According to r2SCAN+U, SrFeTeO$_{6}$ (C2, monoclinic) has a rigidity modulus of 45 GPa and a modulus of elasticity of 117 GPa.
At the perturbation theory (r2SCAN) level, PN2H (P212121) shows an electronic dielectric constant supplied to AMSET of 3.5.
According to hybrid DFT (HSE06), Ba$_{7}$W$_{4}$O$_{19}$ (C2/m, monoclinic) has an average volume per atom of 14.9 Å^3/atom.
According to DFT (r2SCAN), Hg$_{2}$GeS$_{4}$ (I-42m, tetragonal) has a κ$_{L}$ along the highest-κ direction at 300 K (r2SCAN, BTE) of 0.67 W m-1 K-1.
According to a calculation of effective masses (r2SCAN on HSE06's structure, without spin-orbit coupling), Sr$_{3}$WO$_{6}$ (P2$_{1}$/c, monoclinic) has an energy separation between the highest and second-highest valence bands at the VBM k-point of 0.00 eV.
At the r2SCAN+rVV10 level, Cs2HfCl4F2 (C2/m) shows an E$_{f}$ of -2.84 eV per atom.
At the r2SCAN+rVV10 level, Cd2ZnSe2S (Cmc21) shows a crystal density of 5.31 g/cm3, an energy above the lowest-energy combination of other phases of 22 meV per atom and an E$_{coh}$ per atom of 2.92 eV per atom.
At the DFT (r2SCAN) level, Ag3ZnIn (P-1) shows a r2SCAN electron-phonon resistivity at 300 K in the lowest-resistivity direction of 7.56 μΩ cm.
At the r2SCAN+rVV10 level, the W$_{2}$Si(011) surface (Fddd, orthorhombic) shows a surface energy γ of 3.09 J/m².
At the DFT (r2SCAN) level, the (40-3) surface of Ti10O13 (C2/m) shows a surface energy γ of 1.21 J/m².
At the r2SCAN+rVV10 level, Li$_{2}$CuSb (F-43m, cubic) shows an average volume per atom of 15.4 Å^3/atom.
According to a model fitted to full electron-phonon transport (PBEsol, on bands fitted to HSE06's, with spin-orbit coupling), chalcopyrite BeSnP$_{2}$ has an optimal orientation-averaged p-type S²σ from a model fitted to full e-ph matrix elements of 27 μW/(cm K²).
At the perturbation theory (r2SCAN) level, BeP2 (C2/c) shows an electronic dielectric constant supplied to AMSET of 9.0.
According to r2SCAN+U, Ba$_{4}$Cu$_{2}$O$_{7}$ (P2$_{1}$/c, monoclinic) has an E$_{f}$ of -2.14 eV per atom.
At the DFT (r2SCAN) level, Zr$_{6}$Tc$_{5}$Pt (Immm, orthorhombic) shows an average volume per atom of 17.7 Å^3/atom.
According to hybrid DFT (HSE06), K$_{4}$IrO$_{4}$ (C2/m, monoclinic) has a theoretical direct gap E$_{g}$^dir of 2.44 eV.